Calculated properties

According to r2SCAN, YPtGa5 (P4/mmm, tetragonal) has a ΔE_f of -0.6 eV/atom.